DFT results

compound & space group & case & functional & remark & result \\
\hline
Cd single atom + 21.8° 5/7 tilt GB (B-B bonds) in free-standing h-BN monolayer & - & at its adsorption site for approach from above, sheet supercell of 96 atoms & r²SCAN+rVV10 & the cell has a second, opposite boundary & E$_{HOMO}$ vs. vacuum level on the side with the atom -5.43 eV; lowest unoccupied eigenvalue aligned to the electrostatic vacuum potential on the atom's side -2.31 eV \\
gaseous Ge(NMe2)3 & - & name: tris(dimethylamido)germanium & ωB97M-V without VV10//ωB97X-D3(BJ) & not checked against measurements & mean electronic polarisability at zero frequency 21.9 Å³ \\
WSi$_{2}$ & I4/mmm & free-standing wire, 0.44 nm across and running along [001],, 9-atom W$_{3}$Si$_{6}$ repeat unit, axial transport at 300 K & RPBE on rescaled r²SCAN geometries & not checked against measurements; partly reconstructed from the ideal cut & ballistic conductance for a Fermi level shift of -0.2 eV 2.05 G₀; ballistic conductance for a Fermi level shift of -0.1 eV 1.66 G₀; ballistic conductance for a Fermi level shift of +0.1 eV 1.65 G₀; ballistic conductance for a Fermi level shift of +0.2 eV 1.91 G₀ \\
intermediate of the gas-phase ligand exchange Mo(CH2CHCH2)Cp(CO)2 + Al(CH3)3 → Mo(CH2CHCH2)(CH3)(CO)2 + Al(CH3)2Cp & - & spin multiplicity 1, containing both the breaking and the forming bonds & ωB97X-D3(BJ) & - & entropy with respect to the infinitely separated reactants (298 K, 1 bar) -207.8 J/(mol K); bond length d_Mo–Al of the additional bond between the two reacting species 2.68 Å; Mo–Al Mayer BO (additional inter-reactant bond) 0.24; bond length d_Mo–C of the additional bond between the two reacting species 2.56 Å; Mo–C Mayer BO (additional inter-reactant bond) 0.32; Hirshfeld charge of the first reactant fragment 0.08 e \\
added oxygen atom in amorphous TaC & - & single-cell value, site of lowest energy, neighbors Ta (2.02 Å), Ta (2.09 Å), Ta (2.10 Å), Ta (2.10 Å) & DFT (r2SCAN) & a most stable site has a host atom moved to another place, and a lower one may have been missed; a learned potential made the glass & Bader effective charge of O -1.30 e; approx. partial volume V_O 6.2 Å³; Δr$_{max}$ over all host atoms (found for C) 2.31 Å \\
In-Ga-Zn oxide (amorphous, 4:2:3 metal atomic ratio) & - & O atom (neighbours Ga at 1.89 Å (which has 4 O), Zn at 1.98 Å (4 O), Zn at 2.01 Å (4 O), Zn at 2.03 Å (5 O)), defect-free, melt-quenched sample 2, broadened by 1 eV, energy scale aligned to the experimental peak of ZnO & r²SCAN with half a core hole & such values missed their lab check; a learned potential made the glass & onset energy of the oxygen K-edge NEXAFS spectrum at the 0.25 Mb level 532.49 eV; normalized first moment of the O K-edge XAS spectrum over 528–548 eV 538.95 eV; energy of the 1st of 3 peaks in the oxygen K-edge X-ray absorption spectrum 538.2 eV; hν at the 2nd of 3 O K-edge absorption maxima 541.4 eV; E$_{peak}$ (O K-edge absorption, peak 3 of 3) 546.2 eV \\
CuAl$_{2}$ & I4/mcm & free-standing wire, 0.8 nm across and running along [110],, 30-atom Al$_{20}$Cu$_{10}$ repeat unit, axial transport at 300 K & DFT (r2SCAN) & not checked against measurements & ballistic conductance for a Fermi level shift of -0.2 eV 3.20 G₀; ballistic conductance for a Fermi level shift of -0.1 eV 4.20 G₀; ballistic conductance for a Fermi level shift of +0.1 eV 2.42 G₀; ballistic conductance for a Fermi level shift of +0.2 eV 2.27 G₀ \\
gas-phase reaction BH2OH → BHO + H2 & - & - & RPBE//PBE0-D3(BJ) & not checked against measurements & molar enthalpy of reaction at 298 K 26.6 kJ mol⁻¹ \\
Y$_{3}$Ir & Pnma & crystal structure from r2SCAN, cell edges c, a, b in order of increasing length & DFT (r2SCAN) & - & Fermi velocity averaged over the Fermi surface 1.94 ×10⁵ m/s \\
amorphous In-Ga-Zn oxide (In:Ga:Zn = 1:3:2) & - & Ga atom (with a share of the trapped electrons; neighbours O at 1.92, 1.93 and 2.01 Å; nearest metal Zn at 2.44 Å; 1.61 Å from the defect) at an O vacancy (charge 0; the missing O was bonded to 1 Ga and 3 Zn; nearest metals Zn at 1.4 Å, Ga at 1.6 Å, Zn at 2.0 Å, Zn at 2.0 Å and Ga at 3.1 Å) & HSE06 on r²SCAN geometries & such values missed their lab check; a learned potential made the glass; the sign means little, as η is near 1 & ⁷¹Ga QCC (C_Q) -15.0 MHz; asymmetry parameter of the nuclear quadrupole interaction 0.89 \\
In-Ga-Zn oxide (amorphous, 2:1:2 metal atomic ratio) & - & Ga atom (bonded to 5 O; 3.52 Å from the defect) at an O vacancy holding one H (charge -1; as H on metal; the missing O was bonded to 1 In, 1 Ga and 1 Zn; nearest metals Ga at 1.9 Å, Zn at 1.9 Å, In at 2.2 Å, In at 3.5 Å and Ga at 3.5 Å) & LAK on r²SCAN geometries & such values missed their lab check; a learned potential made the glass; it may ionize in a larger cell; metals trap two of the electrons, and in HSE06 such forms are almost never as stable as charge +1 & ⁷¹Ga QCC (C_Q) 11.6 MHz \\
neutral Ne atom interacting with a neutral V atom in vacuum & - & collision: head-on, energy: CM frame, electronic state: lowest found & scalar-relativistic PBE0 & not checked against measurements & r$_{min}$ at 1000 eV 0.4001 Å; r$_{min}$ at 3000 eV 0.2473 Å \\